Simulation summary

Crystal, Case, Functional, Remark, Result
amorphous InGaZnO_x (In/Ga/Zn molar ratio 2/1/1), "O atom (bonded to 2 In and 1 Ga; 2.40 Å from the defect) at interstitial H (charge +1; as a hydroxyl; nearest metals Zn at 2.5 Å, In at 2.7 Å, In at 2.8 Å, In at 3.2 Å and In at 3.2 Å)", HSE06 on r2SCAN geometries, such values missed their lab check; a learned potential made the glass, quadrupole coupling C_Q of ¹⁷O 4.15 MHz
"vacant O site with NH introduced, located close to where amorphous SiO2 meets amorphous InGaZnO4 in model 2", 3.2 angstroms inside the InGaZnO4 (amorphous) from interface 1, HISS, one site in one model; a metastable level in HSE06; the passivant doesn't stay bonded at the defect; includes a wider rearrangement of the stack; the same calculation in HSE06 missed its lab check, transition level above valence band of amorphous InGaZnO4 (+2/+1) 1.56 eV; transition level above valence band of amorphous InGaZnO4 (+1/0) 1.43 eV